DFT results

## wurtzite AlN doped with 8.33% Nd on the cation sites, stress-free, one quasi-random Al44Nd4N48 cell, single domain
DFT (r2SCAN) results
remark: not checked against measurements
C11: 345 GPa
C12: 135 GPa
C13: 109 GPa
C33: 338 GPa
C44: 103 GPa

## gas-phase reaction e + Mo(PF3) → Mo⁺ + PF3 + 2e
PBE0-D3(BJ)//ωB97X-D3(BJ) results
remark: not checked against measurements; a ground state's spin is unsure
0 K thermochemical limit for the reaction: 7.37 eV

## single gas-phase pair of neutral Ca and Ni atoms, lowest electronic state found, spin-unrestricted
scalar-relativistic r²SCAN results
expectation value of S² at a separation of 0.2 Å: 2.02
expectation value of S² at a separation of 0.25 Å: 0.00
expectation value of S² at a separation of 0.3 Å: 0.00
expectation value of S² at a separation of 0.35 Å: 0.00
expectation value of S² at a separation of 0.4 Å: 2.01
expectation value of S² at a separation of 0.45 Å: 2.04

## ferroelectric orthorhombic hafnium oxide, La-for-Hf substitution (La(Hf))
DFT (r2SCAN) results
Bader charge of the La atom in charge state +1: 2.12 e
Bader charge of the La atom in charge state -1: 2.14 e

## amorphous InGaZnO4 (cooled at 3 K/ps), O atom (bonded to 1 In, 1 Ga and 1 Zn; 2.95 Å from the defect) at interstitial H (charge -1; as H on metal; nearest metals Zn at 1.6 Å, Zn at 1.8 Å, Ga at 2.8 Å, Ga at 3.0 Å and In at 3.1 Å)
DFT (r2SCAN) results
remark: such values missed their lab check; a learned potential made the glass; usually not the lowest form at this charge
¹⁷O QCC (C_Q): 3.24 MHz
EFG tensor asymmetry: 0.64

## CH3CHCH2 adsorbed on CoSi(100) exposing both Co and Si atoms
rev-vdW-DF2 results
ΔZPE_ads: 0.05 eV
sum of net atomic Bader charges over the adsorbate: -0.20 e
Δφ on adsorption at 1.17 nm² per adsorbate: -0.40 eV
top harmonic vibrational frequency of the adsorbed species: 3067 cm⁻¹

## cubic indium oxide, As-for-O substitution (As(O)), charge +1, As relaxed off the site, no free-carrier scattering, 1e20 defects/cm³, 300 K, relaxation-time approximation
r²SCAN + T-matrix and Boltzmann transport results
remark: this method missed its lab check on dopants that give free carriers; the defect's scattering is probably a little low
phonon frequency at 50% cumulative lattice thermal conductivity: 1.2 THz
phonon MFP Λ at κ_cum/κL = 50%: 180 nm

## gaseous MoCl3(NMe2), name: trichloro(dimethylamido)molybdenum
ωB97M-V//ωB97X-D3(BJ) results
remark: the singlet is spin-contaminated, so the true gap is probably about twice this
ΔE_elec(singlet − triplet): 0.26 eV

## SiF3-Si(SiH3)3 + HO2⁻ reaction in water (Si–Si bond oxidation, silicon cluster model), 3 further explicit waters, etchant at 1 mol/L, multistep oxidation
ωB97M-V/SMD//B3LYP-D4 results
remark: this method missed its lab check
ΔE‡_elec(gas) contribution to ΔG‡ (25 °C): 8.8 kJ mol⁻¹
continuum solvation term of the activation Gibbs energy ΔG‡ at 25 °C: 36.6 kJ mol⁻¹
ΔZPVE term in ΔG‡ (25 °C): -7.3 kJ mol⁻¹
thermal enthalpy contribution to the Gibbs free energy of activation at 25 °C: 1.1 kJ mol⁻¹
−TΔ‡S (25 °C): -3.4 kJ mol⁻¹

## single gas-phase pair of neutral Rh and Au atoms, lowest electronic state found, head-on collision, by centre-of-mass energy
scalar-relativistic LDA results
remark: not checked against measurements
distance of closest approach at 1 eV: 1.875 Å
distance of closest approach at 3 eV: 1.807 Å
distance of closest approach at 10 eV: 1.660 Å
distance of closest approach at 30 eV: 1.465 Å
distance of closest approach at 100 eV: 1.211 Å
distance of closest approach at 300 eV: 0.974 Å

## gas-phase dissociation Ti(OMe)3(SMe) → Ti(OMe)2(SMe) + OCH3
r²SCAN-D4//ωB97X-D3(BJ) results
remark: not checked against measurements
bond dissociation energy at 0 K: 4.15 eV

## AlN (aluminum nitride), B–B defect pair (B(Al)–B(Al)), in its lowest form at each charge
hybrid DFT (HSE06) results
remark: the pair may not be bound; its two charges lie on unlike sites or axes; not checked against measurements
(+1/0) level relative to the valence band maximum: 1.27 eV
shift per unit pressure of the (+1/0) defect level measured from the valence band edge, ET − EV: -36 meV/GPa
pressure coefficient of the energy separation from the (+1/0) level up to the CBM: 80 meV/GPa

## SnCl4 adsorbed on Ir(111), with a quarter layer of O in fcc hollows (2×2), coverage 0.98 per nm², reacted: split into SnCl (on Ir) and 3 × Cl (on Ir), 3 Sn-Cl bonds opened
r²SCAN+rVV10 results
remark: not checked against measurements; other products may be lower
energy of reactive adsorption from the gas phase, negative for exothermic adsorption: -2.87 eV

## amorphous In-Zn oxide (In:Zn = 1:3), In atom (bonded to 6 O; 3.74 Å from the defect) at an O vacancy holding one H (charge -1; as H on metal; the missing O was bonded to 1 In and 3 Zn; nearest metals In at 1.4 Å, Zn at 1.8 Å, Zn at 2.1 Å, Zn at 2.7 Å and Zn at 3.3 Å)
DFT (r2SCAN) results
remark: not checked against measurements; a learned potential made the glass; it may ionize in a larger cell; metals trap two of the electrons, and in HSE06 such forms are almost never as stable as charge +1; without the cell's charged background, about 0.2 eV higher per unit of positive charge; with the core hole its sign may differ
initial-state ΔBE(In 1s) vs. the In mean in the defect-free film: 0.00 eV
In 1s binding energy shift without final-state effects, relative to the same atom in the absence of the defect: 0.14 eV

## atomic hydrogen on the (0001) surface of ruthenium precovered with 1.3 ethylcyclopentadienyl groups per square nanometer, 1.59 nm² cell
RPBE//rev-vdW-DF2 results
remark: the same calculation in rev-vdW-DF2 missed its lab check on clean surfaces
formation energy E_f with respect to gaseous H2: -0.23 eV

## transition state of the gas-phase reaction CoCp(CO) + cyclo[NHSiH2NHSiH2] → CoH(cyclo[NSiH2NHSiH2])Cp(CO), triplet path; second reactant: a molecular model of a silazane ring of two Si; surface modeled: silicon nitride
ωB97X-D3(BJ) results
absolute frequency of the imaginary mode: 751 cm⁻¹
Hirshfeld charge of the first reactant fragment: 0.19 e
integrated spin density on the atoms of reactant 1: 2.00